Computed values

β-Ga2O3 (C2/m) containing Mo_Ga defects at 6.3×10²⁰ cm⁻³ (1.67% of all Ga sites) (dopants: neutral and periodic, site neighbors: 6 O, lattice: undoped r2SCAN, SOC: off) was studied in LAK on r2SCAN geometries (remark: not checked against measurements), where its mean energy of the minority-spin Mo d level in the conduction band (above the valence band edge) equals 5.74 eV, its bottom of the minority-spin Mo d level in the conduction band (above the valence band edge) equals 5.41 eV, its top of the minority-spin Mo d level in the conduction band (above the valence band edge) equals 5.98 eV, its fractional occupation of the conduction-band Mo d level in the minority spin channel equals 0.0 % and its share on Mo of the minority-spin Mo d level in the conduction band equals 61 %.